Q: What does RPBE//r2SCAN+rVV10 give for the etch step (*N)SiF3 + H2O(g) → *NH + SiF3(OH)(g) (H2O breaking the last Si-N back bond; once the site has reacted with 2 HF; the site also has a dative bond) on β-phase Si$_3$N$_4$(0001) with mixed surface termination, 6.0 NH$_2$ plus 6.0 NH per nm² (1.50 nm² supercell) (remark: not checked against measurements; the reference surface relaxed to a lower form)?
A: The pre-reaction adsorption energy, negative for a bound state is -0.06 eV, the energy change of reaction, separated reactants to products after desorption is -0.69 eV, the ΔE from separated reactants to adsorbed products, prior to desorption is -0.76 eV and the product desorption energy is 0.07 eV.